We ran hybrid DFT (HSE06) on Cd2AsCl (space group P3m1) (under -1.2% of biaxial strain in the (0001) plane (on the ordered crystal's own axes)) (remark: doubtful: the step to a band edge, which was taken from another method's bands, may not hold here) and found that its calculated energy separation between the highest filled and lowest empty states is 0.000 eV. We ran DFT-PBE on a neutral arsenic-on-aluminum antisite (site 1 of 3) in triclinic ordered Al0.375Ga0.625As (space group P1, No. 1) (32-atom cell) and found that its calculated energy separation between the highest filled and lowest empty states is 0.140 eV. When Zn substituting for Co in B20 CoSi (space group P213) (1 in 16) is calculated with DFT-PBEsol, the calculated energy separation between the highest filled and lowest empty states is 0.000 eV. When Te substituting for As in a sheet of As (under +2% of biaxial strain in its plane, 1 in 32) is calculated with HSE06+D3(BJ), the calculated energy separation between the highest filled and lowest empty states is 0.211 eV and the largest atomic spin magnetic moment is 0.162 μB. We ran PBE+D3 on P substituting for Se (next to 1 In and 2 Sb) in InSb3Se2Te4 (space group P1) (1 in 6) and found that its calculated energy separation between the highest filled and lowest empty states is 0.000 eV. We ran HSE06@PBE on N substituting for O (site 3 of 3) in Sr2CaTeO6 (space group P21/c) (4.17% N) and found that its calculated energy separation between the highest filled and lowest empty states is 2.315 eV, its total magnetic moment per cell is 1 μB and its largest atomic spin magnetic moment is 0.269 μB. When bismuth at a substitutional site in trigonal Se (space group P3121, No. 152) (under +3% of biaxial strain in the (0001) plane, 1 in 27) is calculated with PBE+D4, the calculated energy separation between the highest filled and lowest empty states is 0.000 eV. When Cu substituting for Cd in ZnCdGeSiO6 (space group R3) (1 in 4) is calculated with hybrid DFT (HSE06), the calculated energy separation between the highest filled and lowest empty states is 2.961 eV, the total magnetic moment per cell is 1 μB and the largest atomic spin magnetic moment is 0.801 μB.